Computed values

HSE06-D3(BJ)//r2SCAN+rVV10 with a ωB97M-V cluster correction run on (0001) surface of α-quartz SiO2 with 9.7 F per nm², etch step (*O)SiF3 + Cl(g) → *O• + SiClF3(g) (Cl• breaking the last Si-O back bond, from the Si side; once the site has reacted with 1 HF), periodic surface cell, 1.44 nm² in area (remark: not checked against measurements; without the halogen atom's spin-orbit coupling) finished: adsorption energy before reaction (negative if bound) = -0.15 eV, net reaction energy including product desorption, relative to the separated reactants = 1.47 eV, E(adsorbed products) − E(separated reactants) = 1.04 eV
HSE06-D3(BJ)//r2SCAN+rVV10 run on clean Si(111) 2×2 surface with Si adatoms, reaction Si3H8(g) → Si3H7* + H* (dissociative adsorption; Si3H7 goes to the Si rest atom and H to the Si adatom) at an adatom and the nearest rest atom (bare Si and bare Si), slab model with a 1.54 nm² lateral cell (remark: not checked against measurements) finished: adsorption energy before reaction (negative if bound) = -0.75 eV, E(product) − E(separated reactants) = -2.62 eV